{"compound": "InGaAl3Sb5", "space_group": "R3m", "system": "R3m order with 7% unlike pairs", "method": "DFT-PBEsol", "energy relative to the R3m order with 14% unlike pairs [meV/atom]": 0.236}
{"compound": "CsBi4Te6", "space_group": "C2/m", "method": "hybrid DFT (HSE06)", "mean electron effective mass [m_e]": 0.24}